Computed values

According to r2SCAN meta-GGA, substitutional carbon on the oxygen site in MgO (magnesia) in Fm$\bar{3}$m, No. 225 (q = +4, off-site relaxation to a geometry resembling C_i + neighboring vacancy) has a distance r(C–Mg) to the 5th–7th closest Mg (counting the neighbours of C and those of its starting position) of 3.60 angstrom and a longitudinal spring constant between carbon and its 5th through 7th nearest magnesium atoms among the neighbors of its relaxed and initial positions of 0.4 eV/Å².